Calculated properties

| Compound | Case | Functional | Remark | Result |
|---|---|---|---|---|
| the reaction Ru(C2H5)Cp(CO)2* → Ru(cyclo[CCHCHCHCH])(C2H5)(CO)2* + H* on Ru(10-15) precovered with 11.8 H per nm² | 1.69 nm² cell | r2SCAN+rVV10//rev-vdW-DF2 | the same calculation in rev-vdW-DF2 missed its lab check on clean surfaces' barriers; only an estimate, as no saddle converged | transition-state energy relative to the adsorbed reactant 0.57 eV; apparent activation barrier, referenced to the gas-phase reactant -2.02 eV |
| decomposition CH₂CH* → CH₂* + CH* on CuAl(001) in its η2 phase (Al/Cu-terminated, axes b < c < a) | - | optB88-vdW//rev-vdW-DF2 | the same calculation in rev-vdW-DF2 missed its lab check | transition-state energy relative to the adsorbed reactant 1.80 eV |
| reaction Ru(Me-amd)2(CO)2* → Ru(CH3NC(CH3)NCH2)(Me-amd)(CO)2* + H* on Al-terminated RuAl(100) precovered with 14.9 Al per nm² | 1.61 nm² cell, Me-amd: N,N'-dimethylacetamidinate | RPBE//rev-vdW-DF2 | the surface itself rearranges; the layer is metastable; the reactant is unbound in this method, so this means little | transition-state energy relative to the adsorbed reactant 1.59 eV |
| fragmentation of surface-bound Mo(NH)(PF₃) into surface-bound Mo(PF₃) and NH on the (001) face of beta-Mo₂N terminated by molybdenum and nitrogen | - | optB88-vdW//rev-vdW-DF2 | the same calculation in rev-vdW-DF2 missed its lab check; close to its periodic image, so may depend on the cell's size; only an estimate, as no saddle converged; the top lies below the separated reactants or products | transition-state energy relative to the adsorbed reactant 0.30 eV |
| surface reaction Ni(CH₃)Cl_ads → NiCl_ads + CH₃_ads over Ni(111) | - | RPBE//rev-vdW-DF2 | - | transition-state energy relative to the adsorbed reactant 0.51 eV |
| CH₂(ads) → CH(ads) + H(ads) on the Ir(100) surface | - | RPBE//rev-vdW-DF2 | - | transition-state energy relative to the adsorbed reactant 0.36 eV |
| elementary step TaBr₅* → TaBr₄* + Br* on the Br-precovered (6.5 per nm²) Si-terminated TaSi₂(101̄2) surface | surface cell area 1.53 nm² | RPBE//rev-vdW-DF2 | only an estimate, as no saddle converged; the reactant is unbound in this method, so this means little | transition-state energy relative to the adsorbed reactant 1.60 eV |
| reaction SiH₃CH₃* → CH₃* + SiH₃* on Si-terminated Mo₃Si(110) whose surface already holds 3.7 N(CH₃)₂ per nm² | surface cell area 1.35 nm² | optB88-vdW//rev-vdW-DF2 | the same calculation in rev-vdW-DF2 missed its lab check on clean surfaces' barriers; the layer rearranges into a higher form than its reference, and a lower one may exist; the search may have missed a lower arrangement of the layer | transition-state energy relative to the adsorbed reactant 1.36 eV; reverse activation barrier from the separately adsorbed products 0.57 eV; apparent activation barrier, referenced to the gas-phase reactant 0.28 eV; change in transition-state energy from the clean surface, with both energies relative to the gas 0.62 eV |
| AlH* dissociation to Al* and H* on Al-terminated Ni₂Al₃(101̄1) | - | r2SCAN+rVV10//rev-vdW-DF2 | the same calculation in rev-vdW-DF2 missed its lab check | transition-state energy relative to the adsorbed reactant 0.62 eV |
| SiCl₃N(CH₃)₂* → N(CH₃)₂* + SiCl₃* on the Mo/Si-terminated tetragonal MoSi₂(110) surface | - | r2SCAN+rVV10//rev-vdW-DF2 | the same calculation in rev-vdW-DF2 missed its lab check; only an estimate, as no saddle converged | transition-state energy relative to the adsorbed reactant 0.92 eV; apparent activation barrier, referenced to the gas-phase reactant -0.61 eV |
| H loss from cyclo[C(CH₂CH₃)(SiH)CHCHCHCH]* to the surface, giving cyclo[C(CH₂CH₃)(Si)CHCHCHCH]* + H*, on Co/Si-terminated CoSi₂(110) | - | RPBE//rev-vdW-DF2 | - | transition-state energy relative to the adsorbed reactant 0.00 eV |
| the reaction AlH(N(CH3)3)* → AlH* + N(CH3)3* on Al-terminated D023-ZrAl3(110) | - | optB88-vdW//rev-vdW-DF2 | the same calculation in rev-vdW-DF2 missed its lab check | transition-state energy relative to the adsorbed reactant 0.62 eV |